DFT results

formula & space group & functional & formation energy [eV atom⁻¹] \\
\hline
CuIrW$_2$ & I4/mmm & r2SCAN & 0.16 \\